DFT results

rhombohedral Sb2Te3 (R-3m), Be on Sb's site by HSE06 → nearest-neighbor Be-Te distance (charge state -1) 2.39 Å, off-centre displacement of the Be atom at charge -1 1.04 Å